Computed values

Sn₂Ni₃Y in P6̄2m by r2SCAN => E_f -0.4 eV atom⁻¹